At the r²SCAN level, Ba4Au3Al (Pmm2) shows a DOS within ~0.4 eV of E_F of 0.754 states/eV per atom.